- AlLu<sub>4</sub>Mg<sub>3</sub> (space group P4/mmm), +2.4% biaxial strain in the (001) plane, other dimensions held: PBEsol density of electronic states g(E) within roughly 0.2 eV on either side of the Fermi level 0.840 states/eV per atom, strain energy E<sub>s</sub> 8.818 meV per atom, ⟨σ<sub>∥</sub>⟩ (tension positive) 2.428 GPa
- NiIrP (space group P4/nmm): HSE06 density of electronic states g(E) within roughly 0.2 eV on either side of the Fermi level 0.057 states/eV per atom